amorphous InGaZnO4, Zn atom (bonded to 4 O; 3.68 Å from the defect) at interstitial H (charge -1; as H on metal; nearest metals Zn at 1.7 Å, Zn at 1.7 Å, Zn at 2.6 Å, Zn at 2.8 Å and Zn at 3.3 Å) by DFT (r2SCAN) (remark: such values missed their lab check; a learned potential made the glass; usually not the lowest form at this charge; includes a lasting rearrangement of the glass) => quadrupole coupling C_Q of ⁶⁷Zn -19.9 MHz, field-gradient asymmetry η 0.41